DFT results

crystal & symmetry & case & functional & remark & formation energy [eV/atom] \\
\hline
rhombohedral cobalt selenide CoSe & R$\bar{3}$m & freestanding sheet, 1 layer thick & HSE06 hybrid DFT & doubtful: it includes the strain energy of another functional's geometry & 0.2 \\
Sn4S6SeTe & R3m & - & PET-OMat-S (machine-learned potential) & - & -0.3 \\
Pd8GaGe2 & Immm & - & PET-OMAD-S (machine-learned potential) & - & -0.5 \\
cubic Mg-Ag-Zn compound MgAg$_2$Zn & Fm$\bar{3}$m & - & MACE-MPA-0 (machine-learned potential) & - & -0.2 \\
orthorhombic AlGaAsSb & Pmm2 & - & WC & doubtful: it includes the strain energy of another functional's geometry & -0.2 \\
orthorhombic potassium sodium phosphide KNa$_2$P & Pmmn & - & PBEsol+D3(BJ)-ATM & doubtful: it relaxed to a cell whose proportions differ from the given one's by over 8% & -0.3 \\
CdSnWO6 & P42nm & - & DFT-LDA & doubtful: it includes the strain energy of another functional's geometry & -2.1 \\
In2BiO5 & C2/c & - & r2SCAN meta-GGA & - & -1.5 \\